Calculated properties

clean (111) surface of Pt, reaction WCl4* → WCl3* + Cl* (further dissociation; following WCl5 → WCl4* + Cl*; the grafted W is bonded to three Pt of the surface), 1.07 nm² slab cell by r2SCAN+rVV10 (remark: its electronic state is in doubt) => TS bond length of the W–Cl bond that is cleaved 3.43 Å, lower bound on the imaginary frequency of the transition state 51 1/cm